Mn4Pt2Pd2CoNi3 (#107); PBEsol; E_f 0.00 eV atom⁻¹